DFT results

Compound; Symmetry; System; Theory; Result
Ba2.25Sr0.75GeO; Pnma; random solid solution; r²SCAN+rVV10; "E_mix 12.7 meV atom⁻¹; ΔH_mix/[x(1 − x)] 0.112 eV per shared site; density ρ 5.27 g/cm3; volume expansion relative to Vegard's rule 0.2 %"
NixCo1−xO (x = 0.625); Fm-3m; random solid solution; r²SCAN+U; "E_mix 4.1 meV atom⁻¹; ΔH_mix/[x(1 − x)] 0.035 eV per shared site; density ρ 6.64 g/cm3; volume expansion relative to Vegard's rule 0.1 %"
RhAl1−xInx (x = 0.5); Pm-3m; random solid solution; DFT (r2SCAN); "E_mix 61.7 meV atom⁻¹; ΔH_mix/[x(1 − x)] 0.494 eV per shared site; density ρ 9.68 g/cm3; volume expansion relative to Vegard's rule 1.2 %"
Ru0.5Rh0.5Al; Pm-3m; random alloy; DFT (r2SCAN); "E_mix -46.8 meV atom⁻¹; ΔH_mix/[x(1 − x)] -0.374 eV per shared site; density ρ 8.11 g/cm3; volume expansion relative to Vegard's rule -0.3 %"
W0.75V0.25; Im-3m; random alloy; DFT (r2SCAN); "E_mix -72.1 meV atom⁻¹; ΔH_mix/[x(1 − x)] -0.384 eV per shared site; density ρ 16.4 g/cm3; volume expansion relative to Vegard's rule 0.2 %"
LaLuxRh1−xO3 (x = 0.75); Pnma; random solid solution; DFT (r2SCAN); "E_mix 10.9 meV atom⁻¹; ΔH_mix/[x(1 − x)] 0.292 eV per shared site; density ρ 8.12 g/cm3; volume expansion relative to Vegard's rule -0.2 %"
NbxV1−xSi2 (x = 0.722); P6_222; random solid solution; DFT (r2SCAN); "E_mix 20.4 meV atom⁻¹; ΔH_mix/[x(1 − x)] 0.305 eV per shared site; net spin moment ms 0.00 μB/atom; density ρ 5.42 g/cm3; volume expansion relative to Vegard's rule 0.5 %"
Mo0.933Si0.067Te2; P63/mmc; random alloy; r²SCAN+rVV10; "E_mix 29.1 meV atom⁻¹; ΔH_mix/[x(1 − x)] 1.402 eV per shared site; density ρ 7.42 g/cm3; volume expansion relative to Vegard's rule 0.4 %"
CaGe1−xSnx (x = 0.767); Cmcm; random solid solution; DFT (r2SCAN); "E_mix 14.5 meV atom⁻¹; ΔH_mix/[x(1 − x)] 0.162 eV per shared site; density ρ 4.24 g/cm3; volume expansion relative to Vegard's rule 0.3 %"
Cu2Zn0.5Mg0.5SiSe4; Pmn21; random alloy; DFT (r2SCAN); "E_mix 1.5 meV atom⁻¹; ΔH_mix/[x(1 − x)] 0.048 eV per shared site; density ρ 4.97 g/cm3; volume expansion relative to Vegard's rule 0.0 %"
CaV1.25Sc0.75O4; P21/c; random alloy; r²SCAN+U; "E_mix 9.5 meV atom⁻¹; ΔH_mix/[x(1 − x)] 0.142 eV per shared site; density ρ 4.34 g/cm3; volume expansion relative to Vegard's rule 0.0 %"
Ba2Ir0.267Sn0.733O4; I4/mmm; random solid solution; DFT (r2SCAN); "E_mix 1.4 meV atom⁻¹; ΔH_mix/[x(1 − x)] 0.051 eV per shared site; net spin moment ms 0.04 μB/atom; density ρ 6.99 g/cm3; volume expansion relative to Vegard's rule 0.2 %"
Zr2InN0.25C0.75; P6_3/mmc; random solid solution; DFT (r2SCAN); "E_mix -14.8 meV atom⁻¹; ΔH_mix/[x(1 − x)] -0.315 eV per shared site; density ρ 7.08 g/cm3; volume expansion relative to Vegard's rule 0.0 %"
LaCuxGa1−xO3 (x = 0.875); R-3c; random solid solution; DFT (r2SCAN); "E_mix 6.8 meV atom⁻¹; ΔH_mix/[x(1 − x)] 0.310 eV per shared site; net spin moment ms 0.00 μB/atom; density ρ 7.23 g/cm3; volume expansion relative to Vegard's rule 0.1 %"
WxZr1−xS2 (x = 0.75); R3m; random solid solution; r²SCAN+rVV10; "E_mix 70.3 meV atom⁻¹; ΔH_mix/[x(1 − x)] 1.125 eV per shared site; density ρ 6.55 g/cm3; volume expansion relative to Vegard's rule -1.1 %"
Sc0.625Bi0.375VO4; I41/amd; random alloy; DFT (r2SCAN); "E_mix 20.2 meV atom⁻¹; ΔH_mix/[x(1 − x)] 0.518 eV per shared site; density ρ 4.83 g/cm3; volume expansion relative to Vegard's rule 0.2 %"